First-principles data

- orthorhombic CdSeO₄ [Pmn2₁, #31]: at 0 K, r2SCAN+rVV10 maximum clamped Pockels coefficient r^S 1.80 pm/V, max. n³r^S 10.9 pm/V, best-direction ratio of clamped n³r to the dielectric constant along the field 1.32 pm/V
- CsHf2O3(OH)3 [R3]: at 0 K, r2SCAN maximum clamped Pockels coefficient r^S 3.78 pm/V, maximum clamped electro-optic figure of merit n³r 20.3 pm/V, largest clamped electro-optic figure of merit n³r/ε with ε along the field 1.53 pm/V
- monoclinic Rb₂PbGeCl₆ [Pc, #7]: at 0 K, r2SCAN maximum clamped Pockels coefficient r^S 57.45 pm/V, max. n³r^S 369.2 pm/V, best-direction ratio of clamped n³r to the dielectric constant along the field 21.96 pm/V
- Cs2TiO2F2 [Fmm2]: at 0 K, r2SCAN+rVV10 maximum clamped Pockels coefficient r^S 9.45 pm/V, max. n³r^S 54.5 pm/V, best-direction ratio of clamped n³r to the dielectric constant along the field 7.79 pm/V
- tetragonal CsAs₄F₁₃ [I4̄, #82]: at 0 K, r2SCAN maximum clamped Pockels coefficient r^S 17.91 pm/V, largest clamped electro-optic figure of merit n³r/ε with ε along the field 4.71 pm/V, maximum clamped electro-optic figure of merit n³r 60.5 pm/V
- rhombohedral LiPbF₃ [R3c, #161]: at 0 K, r2SCAN maximum clamped Pockels coefficient r^S 15.58 pm/V, maximum clamped electro-optic figure of merit n³r 89.4 pm/V, largest clamped electro-optic figure of merit n³r/ε with ε along the field 2.90 pm/V
- tetragonal CsGaO₂ [I4̄2d, #122]: at 0 K, r2SCAN maximum clamped Pockels coefficient r^S 3.33 pm/V, maximum clamped electro-optic figure of merit n³r 20.2 pm/V, largest clamped electro-optic figure of merit n³r/ε with ε along the field 1.83 pm/V
- rhombohedral CsGeCl₃: at 0 K, r2SCAN+rVV10 maximum clamped Pockels coefficient r^S 27.46 pm/V, maximum clamped electro-optic figure of merit n³r 211.7 pm/V, largest clamped electro-optic figure of merit n³r/ε with ε along the field 18.87 pm/V
- monoclinic KYSiS₄ [P2₁, #4]: at 0 K, r2SCAN maximum clamped Pockels coefficient r^S 2.30 pm/V, best-direction ratio of clamped n³r to the dielectric constant along the field 2.00 pm/V, max. n³r^S 21.5 pm/V
- trigonal SrB₁₂H₁₂ [P31c, #159]: at 0 K, r2SCAN maximum clamped Pockels coefficient r^S 3.27 pm/V, largest clamped electro-optic figure of merit n³r/ε with ε along the field 3.77 pm/V, maximum clamped electro-optic figure of merit n³r 16.7 pm/V
- orthorhombic BaZnF₄ [Cmc2₁, #36]: at 0 K, r2SCAN maximum clamped Pockels coefficient r^S 1.39 pm/V, maximum clamped electro-optic figure of merit n³r 5.1 pm/V, largest clamped electro-optic figure of merit n³r/ε with ε along the field 0.47 pm/V
- monoclinic NaCaBiSe₃ [C2/m, #12]: at 0 K, the Pockels tensor maximum clamped Pockels coefficient r^S 0.00 pm/V, best-direction ratio of clamped n³r to the dielectric constant along the field 0.00 pm/V, max. n³r^S 0.00 pm/V
- monoclinic Ca₂Nb₂O₇: at 0 K, r2SCAN+rVV10 maximum clamped Pockels coefficient r^S 16.12 pm/V, maximum clamped electro-optic figure of merit n³r 156.7 pm/V, largest clamped electro-optic figure of merit n³r/ε with ε along the field 4.99 pm/V
- monoclinic LiSbP₂Se₆ [P2₁, #4]: at 0 K, r2SCAN+rVV10 maximum clamped Pockels coefficient r^S 8.38 pm/V, maximum clamped electro-optic figure of merit n³r 185.9 pm/V, largest clamped electro-optic figure of merit n³r/ε with ε along the field 6.34 pm/V
- LiBO2 [I-42d]: at 0 K, r2SCAN maximum clamped Pockels coefficient r^S 1.04 pm/V, maximum clamped electro-optic figure of merit n³r 4.8 pm/V, largest clamped electro-optic figure of merit n³r/ε with ε along the field 0.49 pm/V
- rhombohedral RbKPb₂O₃ [R32, #155]: at 0 K, r2SCAN maximum clamped Pockels coefficient r^S 5.26 pm/V, maximum clamped electro-optic figure of merit n³r 47.9 pm/V, largest clamped electro-optic figure of merit n³r/ε with ε along the field 4.43 pm/V